DFT results

Compound & Symmetry & Case & Method & Remark & Energy of formation [eV] \\
\hline
Sc3In2N5 & C2/m & neutral N interstitial, 30-atom cell, from the pure elements & DFT-r2SCAN & doubtful: it includes the strain energy of another functional's geometry & 3.72 \\